Computed values

* *NHN → *NH + *N over Mo(321): r²SCAN+rVV10//rev-vdW-DF2 (remark: the same calculation in rev-vdW-DF2 missed its lab check) ETS − EIS, with the adsorbed reactant as initial state 0.04 eV